Simulation summary

Task: estimate the r²SCAN result for the (201) facet of LaNi$_{2}$SbP (space group P4/nmm) (ISPIN = 1).
Answer: work function 3.4 eV

Task: estimate the r2SCAN+rVV10 result for the (112) facet of titanium diantimonide (space group I4/mcm).
Answer: work function 4.5 eV

Task: estimate the r²SCAN result for the (001) facet of Ru$_{2}$AlGeSi (space group P4/mmm).
Answer: work function 4.6 eV

Q: What does r²SCAN give for the (01-12) surface of SrZr2ON2 (space group P-3m1)?
A: The work function is 2.0 eV.

Q: What does r²SCAN give for the (110) facet of TiNbMo (space group I4mm)?
A: The work function is 4.5 eV.

Q: What does r²SCAN give for the (0001) facet of Nb$_{2}$S$_{3}$ (space group P6$_{3}$/mmc)?
A: The work function is 5.8 eV.

Q: What does r²SCAN give for the (021) facet of La$_{3}$CBi (space group Cmmm)?
A: The work function is 2.7 eV.

Q: What does r²SCAN give for the (151) facet of ZrGeSi (space group Cmcm)?
A: The work function is 4.2 eV.